RbKCu2C4 (P-4m2), at 6 GPa by PET-OMAD-S (machine-learned potential) => average volume per atom 17.9 Å3/atom
Ta6HfRu (Cmmm) by MACE-MPA-0 (machine-learned potential) => average volume per atom 17.9 Å3/atom
CaZn7O12 (Im-3), +1% biaxial strain in the (001) plane by r2SCAN meta-GGA => average volume per atom 10.3 Å3/atom
Au4Pt3 (Imm2) by GGA-PBEsol => average volume per atom 16.1 Å3/atom
MgB2GeN4 (I-42m) by DFT-LDA => average volume per atom 8.3 Å3/atom
BaCaZn2 (R3m) by r2SCAN+SOC => average volume per atom 33.6 Å3/atom
BaVAsO6 (P-31m) by MS0 => average volume per atom 13.8 Å3/atom
Zn3PrBi2 (P-3m1) by PET-OMat-S (machine-learned potential) => average volume per atom 24.3 Å3/atom
In5CuSe6S2 (R3m) by PET-MAD-S 1.6 (machine-learned potential) => average volume per atom 24.5 Å3/atom
CuCoNiSn2 (P3m1) by GGA-PBEsol => average volume per atom 15.4 Å3/atom
Mg2LaZnAs3 (P63/mmc) by r2SCAN meta-GGA => average volume per atom 24.6 Å3/atom
LaZnPO (R-3m) by GGA-PBEsol => average volume per atom 17.9 Å3/atom